Simulation summary

Crystal  Space group  Case  experimental value  Theory  Remark  Result
IrAgS2  R-3m, rhombohedral  -  -  LC-ωPBE  -  average volume per atom 19 Å^3/atom
ordered Cs0.2Rb0.8I  Immm, orthorhombic  -  -  HSE12s  -  electron effective mass m* 0.35 mₑ
CuSeO3  P-1, triclinic  -  CuSeO3 (phase not stated): band gap = 3.9 eV  GW (G₀W₀@HSE06)  not the ground state  calculated band gap 4.7 eV
SnSTe  F-43m  -  -  DFT (LDA)  -  density of states within about 0.4 eV of the Fermi energy 0.350 states/eV per atom
Zn3VNb2Ti6  Cmmm, orthorhombic  -  -  SevenNet-l3i5 (machine-learned potential)  -  Voigt–Reuss–Hill shear modulus 24.66 GPa; E_VRH 69.01 GPa; largest normal-mode wavenumber at the simulation cell's Brillouin-zone center 222.7 cm⁻¹; ΔE_mix vs. P4/mmm Ti2VZn and P4/mmm Ti2NbZn 16.98 meV/atom; isotropic Poisson ratio (VRH) 0.399; polycrystalline P-wave velocity 4.907 km/s
InAlAsSb  Pmm2  +1.2% uniaxial strain along [010]  -  DFT-r2SCAN  without LO-TO splitting  maximum zone-center phonon frequency (no LO-TO splitting) 336 cm⁻¹
CdZnAs2P2  P1, triclinic  -  -  PET-MAD-S 1.6 (machine-learned potential)  -  average volume per atom 22 Å^3/atom
InZnScY  F-43m, cubic  on the lattice of YScAgIn  -  DFT-HSE06  -  density of states within about 0.2 eV of the Fermi energy 0.536 states/eV per atom; Fermi-surface average of vF 4.478 10⁵ m/s
InY3O6  R3, rhombohedral  -  -  HSEsol  -  average volume per atom 14 Å^3/atom
half-Heusler ZnLiAs  F-43m, cubic  at 6 GPa  -  DFT-r2SCAN  -  average volume per atom 16 Å^3/atom
PdCuAsO  P4/nmm  -  -  SCAN  -  calculated band gap 0.0 eV
Al2GaAs3  I-4m2, tetragonal  -  -  DFT-PBEsol  -  calculated band gap 1.2 eV
orthorhombic SiS2  -  -  -  r²SCAN0  -  calculated band gap 4.8 eV
Al3CuNiCo  P3m1, trigonal  -1.6% biaxial strain in the (11-20) plane  -  SevenNet-0 (machine-learned potential)  -  E(ε) − E(0) 3.999 meV/atom; direction-averaged in-plane stress σip (positive for tension) -3.409 GPa
LaBa2SbO6  C2/m, monoclinic  on the lattice of Ba2LaBiO6  -  DFT (LDA)  -  calculated band gap 3.6 eV
RuNb3  Immm, orthorhombic  -  -  DFT-r2SCAN  -  electron-phonon resistivity at 300 K 10 uOhm cm